SevenNet-l3i5 (machine-learned potential) predicts that ClF3PdRb2 (Amm2) (sheared by +4.5% between the [001] and [010] axes) has a minimum optical phonon frequency ω_min at the Γ point (imaginary modes negative) of 53.16 cm-1.
DFT-r2SCAN predicts that CuAl3 intermetallic (P2_1/m) (with the lattice vectors of AgAl3) has a mean NN distance of 2.676 Å and an average distance from the Cu site to its 12 nearest neighbors of 2.797 Å.
DFT-r2SCAN gives LaYCo intermetallic (Immm) a volume per atom of 26.1 Å³ per atom.
AM05 predicts that Al3BNP3 (Pmm2) (remark: doubtful) has a reciprocal of the direction-averaged inverse hole effective mass of 0.535 m_e.
PET-MAD-S 1.6 (machine-learned potential) gives AlN2Nb4Si (P-6m2) a compression modulus of 198 GPa.
DD-r2SCANH predicts that Cs2PoBrCl5 (I4mm) (+1% biaxial strain in the (100) plane) has a theoretical min. direct gap of 5.473 eV.
DFT-PBEsol gives strontium aluminum oxide (Sr2Al2O5) (C2/m) a low-frequency dielectric constant of 13.2.
DFT-r2SCAN gives HfTaMo2 intermetallic (P4/mmm) an E_f of -0.07 eV atom⁻¹.
DFT-PBEsol predicts that sodium scandium sulfide (NaScS2) (R3m) has an effective mass of electrons of 0.83 m_e.
HSEsol+SOC gives Mo3W intermetallic (Pm-3n) a theoretical electronic band gap of 0.00 eV.
DFT-PBEsol gives Ga5N4Sb (Imm2) an E_f of -0.26 eV atom⁻¹.
DFT-PBEsol predicts that Hf2Sn (Cmmm) has a density of states within about 0.2 eV of the Fermi energy of 0.654 states/eV per atom.
TM gives Sc2InAlN4 (Cmmm) a reciprocal of the direction-averaged inverse hole effective mass of 0.300 m_e.
DFT-PBEsol predicts that potassium calcium lead oxide (K2CaPbO4) (P2/m) (remark: doubtful) has a low-frequency dielectric constant of 13.1.
WC predicts that zirconium vanadium nitride (ZrV2N) (P4/nmm) has a density of states within about 0.2 eV of the Fermi energy of 0.845 states/eV per atom.
DFT-r2SCAN predicts that PtAu (Pmmn) has a density of 19.91 g/cc, a mean NN distance of 2.803 Å, a lattice parameter a of 2.837 Å, a length of lattice vector b of 4.025 Å, a c-axis lattice parameter of 5.728 Å and a minimum nearest-neighbour distance for Au of 2.803 Å.